We ran HSEsol on tetragonal BaMnAs in P4/nmm, no. 129 (at p = 4.5 GPa) (remark: doubtful: it relaxed to a cell whose proportions differ from the given one's by over 8%) and found that its average volume per atom is 23.3 Å3/atom.